Calculated properties

With rev-vdW-DF2//r2SCAN+rVV10, we obtain for the reaction F(g) → F(surface) on initially bare cubic TaN(100), after adsorbing 7.8 F per nm² (0.77 nm² cell) (remark: not checked against measurements; r2SCAN+rVV10's magnetism here may be an artefact; the starting surface has a lower form) a mean energy of reaction for building up this coverage from zero of -5.63 eV.

With HSE06+D3(BJ), we obtain for a regular Al-O bond near the interface of amorphous Al2O3 on SnO(001) (0.4 Å into the amorphous Al2O3 from interface 1, total charge 0, reaction: Al-O + HF → Al-F + H-O) (remark: one path at one site in one model; the bonds that change differ from those named; an end point may not be fully relaxed; may include a change elsewhere in the stack; more than one step, with one saddle converged; HSE06 and r2SCAN have different tops; not checked against measurements) a reverse activation energy of 1.16 eV.

With r2SCAN ΔSCF on r2SCAN+rVV10 geometries, we obtain for a surface Hf atom (bonded to 6 O, and to F of the adsorbate; 3.3 Å below the adsorbate-free surface's top heavy atom) beside intact adsorbed SiMe3F on non-crystalline HfO2 carrying 6.7 OH per nm² of surface (θ = 0.84 nm⁻²) (remark: its lab check passed, but had no case like this; one small patch, and a learned potential made the glass; its calibration, in a metal, may not carry over; less sure for a transition metal in a compound) a Hf 4f7/2 binding energy (referenced to the vacuum level of the adsorbate-free surface, calibrated to one measured line) of 20.85 eV.

With binary-encounter-Bethe (BEB) theory on G0W0 levels//ωB97X-D3(BJ), we obtain for gaseous LaCl3(AsH3) (name: (arsine)trichlorolanthanum) (remark: not checked against measurements) a total electron ionization (EI) cross-section maximum of 21.5 Å² and an electron energy at which the ionization cross section peaks of 64 eV.

With a mean-field microkinetic model on rev-vdW-DF2 (worse than guessing on published processes), we obtain for thermal ALD of TiSi2 on Si/Ti-terminated C54-TiSi2(131) (axes a < b < c) from Ti(C6H6)2, then SiH2I2 (doses: 10 Pa for 2 s then 100 Pa for 10 s, with 5 s purges) (remark: this model missed its lab check; the model has no sink for the precursor's carbon, so any that stays limits growth; saturation is unsure, as dense layers rebuild the surface; no growth of TiSi2, with solid SiC favoured; that may be false, as this functional puts deposition too far uphill) a net number of Si atoms deposited per unit area per cycle at 100 °C of 0.00 atoms/nm², a net number of Ti atoms deposited per unit area per cycle at 100 °C of 0.00 atoms/nm², a net number of Si atoms deposited per unit area per cycle at 200 °C of 0.00 atoms/nm², a net number of Ti atoms deposited per unit area per cycle at 200 °C of 0.00 atoms/nm², a net number of Si atoms deposited per unit area per cycle at 300 °C of 0.00 atoms/nm² and a net number of Ti atoms deposited per unit area per cycle at 300 °C of 0.00 atoms/nm².

Calculations on gaseous RuH(PF3)3 (name: hydridotris(trifluorophosphine)ruthenium) with G0W0@ωB97X-D3(BJ)//ωB97X-D3(BJ) (remark: not checked against measurements) yield a binding energy of occupied level 19, counted from the highest, with levels of like energy grouped of 22.7 eV, a binding energy of occupied level 20, counted from the highest, with levels of like energy grouped of 38.4 eV and a binding energy of occupied level 21, counted from the highest, with levels of like energy grouped of 39.9 eV.

With rev-vdW-DF2//r2SCAN+rVV10, we obtain for the reaction 1/2 I2(g) → I(surface) on clean Nb(110) surface after uptake of 13.0 I atoms/nm² (in-plane supercell area: 0.92 nm2) (remark: r2SCAN+rVV10 missed its lab check; a rebuilt layer, which a real surface needn't reach) a mean energy of reaction for building up this coverage from zero of -1.58 eV and a mean ΔE_rxn from 9.8 nm⁻² up to this coverage of -0.46 eV.

With DFT-PBEsol, we obtain for the band of the C-C stretch of CH bonded to two C and Ru (mixed with the bend of CH bonded to two C and Ru; the 5th highest in wavenumber of 5 such; one mode per cell) at the reacting site after the step RuCp2 → Ru(C5H5)* + C5H5* on pristine Ru(0001) (slab model with a cell area of 1.0 nm²) (remark: the product may have lower forms) an avg. bond length (stretching bonds) of 1.471 angstrom.